Within r²SCAN, Br6 Cl1 Rb2 W1 in I41/amd, no. 141 is found to have a total magnetic moment per atom of 0.10 μ_B/atom.
the zirconium titanium iron silicide Zr2TiFe3Si3 in Ima2, no. 46 (spin-unpolarized) was studied in r²SCAN, where its ΔHf equals -0.55 eV atom⁻¹.
Cr2 F3 H2 in C2/c, no. 15 was studied in r²SCAN, where its ΔHf equals -1.64 eV atom⁻¹.
the thallium vanadium tungsten oxide TlVWO6 in Ima2, no. 46 was studied in r²SCAN, where its ΔHf equals -2.20 eV atom⁻¹.